crystal; system; theory; remark; core-level Mg 2p3/2 binding-energy shift (relative to the substrate's own line) [eV]; initial-state part of the Mg 2p3/2 shift (relative to the substrate's own line) [eV]; final-state (screening) part of the Mg 2p3/2 shift (relative to the substrate's own line) [eV]
bare MgO(100); "surface Mg atom (bonded to 5 O, and to O of the adsorbate; 0.1 Å above the adsorbate-free surface's top heavy atom; one of 2 alike) beside reacted HCOOH (split into CHO2 (on Mg) and H (on O)), coverage 0.71 per nm²"; r²SCAN ΔSCF on r²SCAN+rVV10 geometries; other products may be lower; 0.70; 0.41; 0.29